First-principles data

HSE06+D3(BJ) run on TaZrHfSe6 (P3m1), Te_Se (site 2 of 6), sublattice concentration 1/24 (remark: doubtful: it includes the strain energy of another functional's geometry) finished: ΔE_sub = 1.00 eV
r2SCAN run on Ta2Cr (I4/mmm), Ti substituting for Cr, 1 in 9 finished: ΔE_sub = 0.31 eV